According to r2SCAN on r2SCAN+rVV10 geometries, a slab model of the tetragonal ZrO2 (101) surface (P42/nmc, free-standing, 6 cation layers) (bare surfaces, dopants in the second cation plane, 1 Ta_Zr and 1 N_O per 45 Å² cell, indexing cell 3.6 × 3.6 × 5.2 Å) (remark: the same calculation in r2SCAN+rVV10 missed its lab check) has a dopant segregation energy referenced to the mid-film site, negative when segregation is favored of -0.208 eV per Ta.